Calculated properties

With DFT (LDA), we obtain for ordered GeS₀.₂₅Se₀.₂₅Te₀.₅ in No. 6 (under biaxial strain of -1% in the (001) plane) a volume of 23.9 A^3/atom.